Simulation summary

Task: estimate the HSE06@PBE result for a (11-20) slab of ZnSiN2 (zinc silicon nitride) (space group R3m, No. 160) (6.1 Å slab).
Answer: electron affinity 3.93 eV

Task: estimate the GGA-PBE result for the (11-20) CrMnTe2 surface (space group P-3m1, No. 164) (8.4 Å slab).
Answer: mean distance to the nearest neighbour 2.740 Å, distance between the film's outermost nuclei 6.591 Å and shortest distance between two atoms 2.712 Å

Q: What does PBE+SOC give for substitutional tungsten on the tantalum site (WTa) in ScTaC2 (space group R-3m, No. 166) (substituted fraction x = 1/7)?
A: The density of states within about 0.4 eV of the Fermi level is 0.173 states/eV per atom.

Q: What does r²SCAN give for the (010) Sc3InAlN5 surface (space group Imm2, No. 44) (6.7 Å slab)?
A: The calculated smallest direct gap is 1.332 eV.